Crystal & Symmetry & System & Method & Result \\
\hline
Ge₂Si₂C & Imm2, #44 & biaxial ε_∥ = -2.4%, (100) plane & GFN1-xTB (tight binding) & volume 17.9 Å³ per atom \\
AgHgInTe₃ & Cc, #9 & - & PET-OMat-S (machine-learned potential) & bulk modulus 33 GPa \\